Simulation summary

oxygen vacancy close to the interface between amorphous SiO2 and (-201) β-Ga2O3, 1.7 Å into β-Ga2O3 from interface 2, site bonded to 3 Ga / HSE06 hybrid DFT (remark: one site in one model; a metastable level; includes a wider rearrangement of the stack; this method missed its lab check) / E(+1/0) − EV(β-Ga2O3) 2.87 eV / transition level below conduction band of β-Ga2O3 (+1/0) 1.32 eV / E(+1/0) − EV, with EV of amorphous SiO2 3.25 eV / E_CBM(a-SiO2) − ε(+1/0) 4.23 eV
oxygen-vacancy–sulfur complex near the interface of a-Al2O3-capped β-Ga2O3(-201), distance from interface 1 into the amorphous Al2O3: 1.1 Å / HSE06 hybrid DFT (remark: one site in one model; includes a wider rearrangement of the stack; this method missed its lab check) / E(+2/0) − EV(β-Ga2O3) 2.10 eV